First-principles data

We ran r²SCAN on Co2MnHf8 in C2/m and found that its imaginary part of the interband dielectric function at 3 eV is 20 and its imaginary part of the interband dielectric function at 5 eV is 9.5. We ran r²SCAN on Zn2Cu10Y in Fmmm and found that its spectral extent of optical hyperbolicity is 0.00 eV and its average interband dielectric loss factor ε″ over the 800–2500 nm band is 57.